First-principles data

At the HSE06 level, MgZr₂Ti in #123 shows an average DOS within approximately ±0.2 eV of the Fermi level of 0.597 states/eV per atom. At the r2SCAN+rVV10 level, the (001) surface of Mo2IrNiGe2 in P-4m2 (18.9 Å film) shows an average DOS within approximately ±0.2 eV of the Fermi level of 0.665 states/eV per atom, a DOS spin polarization near EF of -0.68 % and a maximum atom-resolved spin moment of 0.887 Bohr magnetons. According to r2SCAN, a film with its surfaces parallel to the (101) planes of CuGa₂Te₄ (film thickness ~10 Å, plane indexed on the ordered lattice, S replacing the outermost Te atoms) has an average DOS within approximately ±0.2 eV of the Fermi level of 0.630 states/eV per atom. According to r2SCAN+rVV10, the (001) surface of Ni₄CuSe₈ in #216 (4.9 Å thin film) has an average DOS within approximately ±0.2 eV of the Fermi level of 0.635 states/eV per atom. At the HSE06 level, the (11-20) surface of ScHf3C2S2 in P3m1 (8.4 Å film) shows an average DOS within approximately ±0.2 eV of the Fermi level of 0.308 states/eV per atom. According to HSE06, a (110) film of PdNi4 (about 9 Å thick ({100} on the underlying cubic axes), with Pt for the outermost Pd) (remark: doubtful: the run may have ended in a false, metastable or unconverged electronic or spin state) has an average DOS within approximately ±0.2 eV of the Fermi level of 0.233 states/eV per atom, a DOS spin polarization near EF of -16.47 % and a maximum atom-resolved spin moment of 1.296 Bohr magnetons. According to PBEsol, the (101) surface of Sr4Ag in I4/m (11.2 Å film) has an average DOS within approximately ±0.2 eV of the Fermi level of 1.254 states/eV per atom. According to PBEsol, a (100) film of Zr2PdNi2 (about 10 Å thick (on the ordered crystal's own axes), with Au for the outermost Ni) has an average DOS within approximately ±0.2 eV of the Fermi level of 0.770 states/eV per atom.